Computed values

N_Si at the abrupt SiO2/Si(111) interface (1.95×10¹⁴ per cm²) was studied in HSE06 (remark: another sort of site lies lower; energies inside the oxide are probably several eV too high; an idealized interface; this method failed its lab check), where its substitutional site energy on the O site at the interface, relative to the main interface site equals -0.36 eV.